Calculated properties

## Ag2 Cu1 Pd1 (I4/mmm, no. 139)
optB88-vdW results
volume: 16.0 Å³/atom

## K5AuBr4 (C2/m)
PET-OMAD-S (machine-learned potential) results
volume: 35.4 Å³/atom

## Cs2KAg3C6 (C2/m)
PET-OMAD-S (machine-learned potential) results
volume: 27.6 Å³/atom

## Eu2 Fe1 H6 (Fm-3m, no. 225), +1% isotropic strain within the (001) plane
N12 results
volume: 10.4 Å³/atom

## Fe1 La1 Mn1 Si2 (I-4m2, no. 119)
PET-OMat-S (machine-learned potential) results
volume: 16.8 Å³/atom

## Ag1 Bi1 O1 Te1 (P4/nmm, no. 129)
DFT (r2SCAN) results
volume: 21.2 Å³/atom

## Hg2 Se1 Te2 Zn1 (Imm2, no. 44), pressurized to 3 GPa
Stillinger-Weber (force field) results
volume: 28.2 Å³/atom

## Cl6 Cs2 Ge1 Zn1 (Fm-3m, no. 225)
optB86b-vdW+U results
volume: 26.7 Å³/atom

## Ba2 Hf1 O6 Sc1 (Fm-3m, no. 225)
DFT (PBEsol) results
volume: 14.3 Å³/atom

## B1 Ca1 O3 (P1, no. 1)
DFT (r2SCAN) results
volume: 11.9 Å³/atom

## CsBeCl3 (C2/m)
DFT (r2SCAN) results
volume: 28.9 Å³/atom

## KNaAg2C4N4 (P2/m), at 8 GPa
PBE0 results
volume: 14.7 Å³/atom